Compound; Functional; Remark; Formation energy [eV atom⁻¹]
C15b Laves phase MgCu4Sn; rSCAN; doubtful: it includes the strain energy of another functional's geometry; -0.12